Q: What does HSE give for a Ti-on-Ta substitution in Nb4 Ta1 in I4/m (1 in every 5 substituted)?
A: The density of states within about 0.4 eV of the Fermi level is 1.158 states/eV per atom.

Q: What does HISS give for Bi2 S3 Sb2 Se3 in Pmc21?
A: The mean electron effective mass is 0.40 electron masses.

Q: What does BEEF-vdW give for B2 DyAl(110) (film 5.0 angstroms in thickness)?
A: The work function is 3.13 eV.

Task: estimate the v2-sregTM result for a Pb-on-vanadium substitution in VO2(R) (1 in every 8 substituted).
Answer: density of states within about 0.4 eV of the Fermi level 0.386 states/eV per atom, spin polarisation near the Fermi level 93.14 %, net spin moment of the cell 7.001 μB and largest spin moment on one atom 1.182 μB

Q: What does r²SCAN give for Fe1 Ga1 Pt3 in C2/c?
A: The volume is 14.6 Å³ per atom.

Q: What does GGA-PBEsol give for Fe4 Ge2 Yb1(100) in P42/mnm (film 10.6 angstroms in thickness)?
A: The net magnetic moment is 0.73 μB per atom.

Q: What does r²SCAN give for a Mo-on-Ta substitution in a sheet of Pt1 Se6 Ta2 (1 in every 6 substituted)?
A: The substitution energy is 1.48 eV.

Task: estimate the GGA-PBEsol result for Nb substituting for Hf in Rb2Ag2HfS4 in C222 (1 in 4) (remark: doubtful: the moment doesn't fit the electron count, so bands are partly filled on this k-mesh).
Answer: net spin moment of the cell 0.750 μB and largest spin moment on one atom 0.378 μB